First-principles data

formula, symmetry, case, method, remark, result
"Si0.5Ge0.5(100)-p(2×2) (clean, buckled dimers)", -, "one impact of a neutral 25 eV Ar atom, incidence along the surface normal, impact parameter 0.80 Å with respect to first-layer Ge and 1.81 Å with respect to Ge at 1.5 Å depth, surface temperature 0 K, depth counted downward from the top host atom", r2SCAN molecular dynamics, "one trajectory, not a mean", Ek(projectile) at t = 35.9 fs 8.54 eV; Ek(projectile) at t = 45.7 fs 9.63 eV; Ek(projectile) at t = 74.6 fs 7.64 eV; Ek(projectile) at t = 116 fs 4.42 eV; Ek(projectile) at t = 143.8 fs 4.63 eV; Ek(projectile) at t = 184.7 fs 4.76 eV
nickel monoaluminide (NiAl), "Pm-3m, No. 221", "(3 3 -1)-oriented surface, off-axis (110), non-reconstructed, step termination of lowest PBEsol energy at midpoint μ, min. coordination 7 at Al, aluminum surplus of 0.5 atoms/period after accounting for bulk and terraces", r2SCAN+rVV10 on rescaled PBEsol geometries, not checked against measurements, E_vac − EF 4.64 eV
sinoite (disilicon dinitride oxide), -, "Al atom occupying a Si lattice site (Al_Si), charge +1, spin 1, about C1 symmetry, nucleus: N with 2 Si at 1.76 to 1.77 Å and 1 Al at 1.90 Å, with the most spin, mean of 2 alike", HSE, -, principal component of A(¹⁴N) with the smallest absolute value -5.71 MHz; nitrogen-14 hyperfine interaction tensor eigenvalue with the middle absolute value -6.20 MHz; principal ¹⁴N hyperfine coupling constant of largest magnitude 47.8 MHz; core-polarization correction to the ¹⁴N Fermi-contact hyperfine coupling -17.8 MHz
(101) surface of α-cristobalite SiO2 with a single-silanol density of 4.9 nm⁻², -, "Cl atom (in Cl5Si2; bonded to Si; one of 5 alike) of the adsorbed product of the step O-H* + Si2Cl6 → O-Si(SiCl3)Cl2* + HCl (SiCl3 = trichlorosilyl), adsorbate coverage of 0.61 per nm²", HSE06 ΔSCF on r2SCAN+rVV10 geometries, "its lab check passed, but had no case like this; the product may have lower forms", Cl 2p3/2 XPS peak position on a binding-energy scale zeroed at the adsorbate-free surface's vacuum level and calibrated with one measured line 206.04 eV
aqueous [Pt(NH3)(H2O)3]²⁺, -, "square planar, singlet", B3LYP-D4/C-PCM with no outer waters, -, r(O–H) for the most positive H 0.976 angstrom; zero-point energy 307.4 kJ mol⁻¹; CN of Pt 4
AlN in non-crystalline form, -, one Ar atom, PBE0-D3(BJ) on r2SCAN+rVV10 geometries, not checked against measurements; a learned potential made the glass; in some cells counted from a lower form of the glass, "solution energy at the most stable site (relative to the free gas, negative if bound, median of 5 cells) 2.54 eV"
gaseous LiC4H9O in the saturated vapor over solid Li8(OtBu)8, -, "molecular crystal in the I-4 structure, primitive cell of 1 formula unit", rev-vdW-DF2, "this method missed its lab check on differences between like compounds; melting and decomposition are ignored; this method overstates metal-organics' vapor pressures, on average over tenfold; the crystal's structure is less sure, from a coarse mesh; this functional's sublimation energies depend on the pseudopotentials", mole fraction x at the 1 Torr vapor-pressure temperature 2.2e-08
BCl3 adsorbed on W(110)-(2×1)-O with 0.5 ML O in threefold hollows, -, "molecular adsorption, coverage 0.88 nm⁻²", r2SCAN+rVV10, "not checked against measurements; at best metastable, as a reacted form is lower in r2SCAN+rVV10", Ead (negative values indicate attraction to the surface) -1.00 eV
bare Mo(110), -, "reaction SiCl4 → SiCl3* + Cl* (dissociative adsorption), 1.12 nm² cell", RPBE//r2SCAN+rVV10, r2SCAN+rVV10 missed its lab check on barriers; other bonds change too, reverse activation energy 4.58 eV
initially clean α-Al2O3(0001) surface with 2.9 O atoms per nm² each replaced by 2 F, -, 1.37 nm² surface cell, r2SCAN+rVV10, from a provisional projection, "ICOHP(F-Al), mean for added F bonded to 2 Al -5.02 eV; ICOBI-derived mean bond order of F–Al bonds formed by added F having 2 Al in the first coordination shell 0.37"
HCl on the bare palladium (111) surface, -, "coverage 0.95 per nm², reacted: split into Cl (on Pd) and H (on Pd), 1 Cl-H bond opened", r2SCAN+rVV10, -, Σq_Bader over the original adsorbate atoms -0.50 e; adsorption-induced work function change 0.09 eV
ScAl7N8, "Cm, No. 8", "Zn atom occupying an Al lattice site (Zn_Al), ordered compound, not a random alloy, Wyckoff site 2a, 4 × N at d_avg = 1.91 Å", DD-RSH-CAM, a lower state may be missing; this method missed its lab check, (0/-) defect level above the top of the valence band 1.48 eV; (0/-) defect level below the bottom of the conduction band 4.53 eV
gas-phase reaction Sc(SiH3)Cl2 → ScCl2 + SiH3, -, -, ωB97M-V//PBE0-D3(BJ) in PySCF, not checked against measurements, bond dissociation enthalpy (BDE) at 298 K 220.9 kJ mol⁻¹
gaseous Sb(OH), -, name: hydroxoantimony, binary-encounter-Bethe (BEB) theory on Hartree-Fock orbitals with an ωB97M-V threshold, not checked against measurements, Maxwellian electron-impact ionization rate coefficient at Te = 2 eV 5.4e-16 m³/s; Maxwellian electron-impact ionization rate coefficient at Te = 3 eV 3e-15 m³/s; Maxwellian electron-impact ionization rate coefficient at Te = 5 eV 1.4e-14 m³/s; Maxwellian electron-impact ionization rate coefficient at Te = 10 eV 5.7e-14 m³/s
"near-interface oxygen vacancy in a-SiO2/a-InGaZnO4, structural model 2", -, 2.3 Å into the a-InGaZnO4 from interface 1, HISS, one site in one model; one charge is only metastable; the glass itself may hold the carrier; the defect moves or rebonds away from this site; includes a wider rearrangement of the stack; an unsure charge correction; a lower structure may be missing; the same calculation in HSE06 missed its lab check, (+2/0) charge transition level above the a-InGaZnO4 VBM 3.95 eV
the gas-phase reaction GaCp + H2O → Ga(OH) + CpH, -, -, transition-state theory on r2SCAN-D4//PBE0-D3(BJ), not checked against measurements; the barrier from the reactants' complex may be much higher, "log10(k′/s⁻¹), with k′ the pseudo-first-order rate constant at 100 Pa co-reactant and 200 °C -2.7; log10(k′/s⁻¹), with k′ the pseudo-first-order rate constant at 100 Pa co-reactant and 300 °C -1.6; log10(k′/s⁻¹), with k′ the pseudo-first-order rate constant at 100 Pa co-reactant and 400 °C -0.9"